At the HISS level, KH3N3C3O3Cl (R3m) shows a calculated band gap of 6.99 eV.

At the DFT-PBEsol level, BaAu2Si2 (Fmmm) shows a calculated band gap of 0.00 eV.

At the hybrid DFT (HSE06) level, K2InBiI6 (R3) shows a highest zone-centre vibration of the computed cell of 108.2 cm⁻¹.

According to HSE03, Ti3AlC (Pm-3m) (+1.2% biaxial strain in the (001) plane) has a calculated band gap of 0.00 eV.

According to mBEEF, GaAlO2 (R-3m) has a density of states within about 0.2 eV of the Fermi level of 0.023 states/eV per atom.

At the DFT-PBEsol level, Sr2Au2AsPO8 (Amm2) shows a mean electron effective mass of 0.45 electron masses.

At the DFT-PBEsol level, La2Cr4SiGe3C2 (I4mm) shows a calculated band gap of 0.00 eV.

At the hybrid DFT (HSE06) level, 4H-ZnS ([1-100]–[11-20] shear strain: +2.25%) shows a calculated smallest direct gap of 3.369 eV. Experimentally, unstrained ZnS (4H, P63mc) has a band gap of 3.85 eV.

According to optB88-vdW, PtNi2Si4 (R-3m) (P = 3 GPa) has a volume of 13.8 Å³ per atom.

At the hybrid DFT (HSE06) level, Ru4NiPd3P4 (P-43m) shows a shear modulus (Hill average) of 97.40 GPa, a Young's modulus (Hill average) of 257.6 GPa, a highest zone-centre vibration of the computed cell of 427.4 cm⁻¹, an energy of mixing from RuPdP and RuNiP in the F-43m structure of 13.01 meV/atom, a Poisson's ratio (Hill average) of 0.323 and a longitudinal speed of sound in a polycrystal of 6.374 km/s.

According to r2SCAN+rVV10+SOC, FrCsAt2 (P4/mmm) (+0.8% biaxial strain in the (001) plane) has an energy relative to the unstrained cell of 0.521 meV/atom and a mean in-plane stress, positive in tension of 0.201 GPa.

At the DFT (r2SCAN) level, Li2Nb2Se3S (P3m1) (-1.5% uniaxial strain along [11-20]) shows an energy relative to the unstrained cell of 1.964 meV/atom and a uniaxial stress, positive in tension of -2.418 GPa.